Task: estimate the PBEsol+D3 result for Mg3CuO4 (Pm-3m) (remark: doubtful: it includes the strain energy of another functional's geometry).
Answer: ΔE_mix vs. Fm-3m MgO and Fm-3m CuO -22.78 meV/atom